Simulation summary

Task: estimate the r²SCAN+rVV10 result for perovskite KTaO3 with 6 Na for K in 8 formula units (one quasi-random cell, stress-free, space group P42mc) (remark: not checked against measurements).
Answer: K effective coordination number 10.9, maximum deviation of potassium from its ideal crystallographic position 0.07 Å, average Ta bond length 1.981 Å, shortest Ta bond length 1.968 Å, Ta effective coordination number 6 and maximum deviation of tantalum from its ideal crystallographic position 0.03 Å